Computed values

monoclinic TaSi3Ge4 (space group Pm); PET-OMat-S (machine-learned potential); softest optical mode frequency at q = 0 (negative if unstable): 30.83 1/cm
YZn3As3 (space group P63/mmc); SevenNet-0 (machine-learned potential); cell volume per atom: 22.0 A^3/atom
tetragonal AgLa2Y (space group P4mm), lattice fixed to that of MgLa2Y; rMS-RPBEl; computed bandgap energy: 0.00 eV
MgMoO4 (space group C2/c); rVV10; ΔE_f: -2.45 eV atom⁻¹ [experimental value: MgMoO4 (C2/m): formation enthalpy -341.2 kcal/mol, or -2.466 eV/atom (298 K, EMF)]
cubic NaBaBi (space group F-43m); PBEsol (remark: doubtful); low-frequency dielectric constant: 11.3
orthorhombic Pt3PdSi2 (space group C222); PET-MAD-S 1.6 (machine-learned potential) (remark: doubtful); bulk modulus K: 191 GPa
rhombohedral Sc3SbSe2Te4 (space group R3m); vdW-DF-cx (remark: doubtful: the gap is so narrow that the bands may be inverted); m_e*: 0.77 m0
monoclinic Ti3CN2 (space group Cm); SOGGA11; cell volume per atom: 10.2 A^3/atom
tetragonal Zr2Ti2PbSb (space group I4mm); PET-OMAD-S (machine-learned potential); softest optical mode frequency at q = 0 (negative if unstable): 73.00 1/cm
LaZn2AlGe (space group Imm2); PET-MAD-S 1.6 (machine-learned potential); bulk modulus K: 77 GPa
V2MoSi2 (space group P4/mbm); PBEsol (remark: without LO-TO splitting); highest phonon wavenumber at q = 0 (without LO–TO splitting): 490 1/cm
HfGe3O8 (space group Pm); PBEsol; low-frequency dielectric constant: 10.0
orthorhombic Ba3Sn2O7 (space group Cmmm), (001) plane strained biaxially by +1%; r2SCAN (remark: without LO-TO splitting); highest phonon wavenumber at q = 0 (without LO–TO splitting): 690 1/cm
hexagonal KGaSi (space group P63/mmc); LDA (remark: without LO-TO splitting); highest phonon wavenumber at q = 0 (without LO–TO splitting): 392 1/cm
hexagonal BaAuAs (space group P-6m2); HSE06; elastic constant C33: 87.28 GPa; elastic constant C44: 25.13 GPa; Poisson's ratio (Voigt–Reuss–Hill average): 0.249; polycrystalline longitudinal sound velocity: 3.503 km s⁻¹; speed of sound (shear waves, polycrystal): 2.024 km s⁻¹; Θ_D (elastic): 221.5 K
rock salt ZrC (space group Fm-3m), +2% [111] uniaxial strain; r2SCAN; a: 4.731 Å; density: 6.479 g cm⁻³; avg. NN distance r_NN: 2.365 Å; min. C–1NN distance: 2.365 Å; maximum first-shell bond length around carbon: 2.365 Å; average transverse strain: -0.394 % [experimental value: unstrained ZrC (NaCl type, Fm-3m): a = 4.683 Å (296 K); unstrained ZrC (fcc, Fm-3m): density 6.7 g/cm³]
tetragonal ZrAl2Ga (space group I4/mmm); PBEsol; Θ_D (elastic): 511.6 K
LaLuScMg3 (space group I4/mmm); MACE-MPA-0 (machine-learned potential) (remark: without LO-TO splitting); highest phonon wavenumber at q = 0 (without LO–TO splitting): 213 1/cm
CoSn2I6 (space group C2/m); LDA; net spin moment: 0.33 μB/atom
Ti2Sn2Te3SSe4 (space group P1); SevenNet-l3i5 (machine-learned potential); cell volume per atom: 36.1 A^3/atom
trigonal LaSc2NC2 (space group P-3m1); r2SCAN; electronic DOS in a window of about ±0.2 eV centered on the Fermi energy: 0.958 states/eV per atom
hexagonal Y4InAl (space group P-6m2); r2SCAN; softest optical mode frequency at q = 0 (negative if unstable): 71.51 1/cm
rhombohedral TlCd2BO3BrCl (space group R3); rSCAN; computed minimum direct band gap: 3.894 eV
Mg2SiGeN4 (space group Pc); HSEsol; computed bandgap energy: 4.83 eV